Simulation summary

* Na2Pd(SeO3)2 (space group C2/m): r²SCAN electron effective mass m* 2.80 m_e
* ZnHfF6 (space group Fm-3m): r²SCAN electron effective mass m* 0.60 m_e
* Rb2AlBr5 (space group I4mm): r2SCAN+rVV10 electron effective mass m* 0.50 m_e
* orthorhombic YMgO4B (space group #62): r²SCAN electron effective mass m* 0.59 m_e
* Zn2Mn3O8 (space group C2/m): r2SCAN+U electron effective mass m* 1.30 m_e
* monoclinic PuScO5 (space group #15): r²SCAN electron effective mass m* 3.70 m_e
* K3Fe2O4 (space group Fdd2): r2SCAN+U electron effective mass m* 1.10 m_e
* rhombohedral SnBi2BaS6 (space group #146): r2SCAN+rVV10 electron effective mass m* 1.20 m_e